## phosphorus replacing one host atom in the outermost plane of the niobium (110) surface
RPBE on rescaled rev-vdW-DF2 geometries results
remark: the same calculation in rev-vdW-DF2 missed its lab check on pure metals
substitutional impurity formation energy (μ_P set by gaseous PH3 minus 3/2 H2, μ_Nb by bulk solid Nb): -1.64 eV
seg. energy (ref. like site at depth 4.6 Å, negative favors this site): -0.74 eV

## gas-phase dissociation CuCp(thf)⁺ → CuCp⁺ + THF, thf: tetrahydrofuran
ωB97M-V//ωB97X-D3(BJ) results
remark: not checked against measurements; the double hybrid and the other functionals disagree
dissociation energy at 0 K: 2.09 eV

## nitrogen replacing one host atom in the outermost plane of the molybdenum (100) surface, N moves off-site on relaxation
rev-vdW-DF2 results
remark: metastable, as the impurity lies lower away from the site
vertical offset of N above the highest atoms of the clean substrate: -1.08 Å
deviation of the nitrogen atom from the regular lattice position: 1.11 Å
r(N–nearest Mo): 2.09 Å
q_Bader(N): -1.35 e
maximum host-atom displacement: 0.44 Å

## FeRu2(CO)12(s), molecular crystal, space group Aea2, 4 formula units per primitive cell
r2SCAN+rVV10//rev-vdW-DF2 results
remark: the same calculation in rev-vdW-DF2 missed its lab check on differences between like compounds
E_sub (no ZPE or thermal corrections): 122.8 kJ mol⁻¹
Δ_subH at 298 K (approximated by static Δ_subE − 2RT): 117.9 kJ mol⁻¹